crystal  space group  functional  result
KFeF6  R-3  PET-OMat-S (machine-learned potential)  volume per atom 15.2 Å^3/atom
ilmenite-type calcium stannate  -  AM05  calculated smallest direct gap 3.092 eV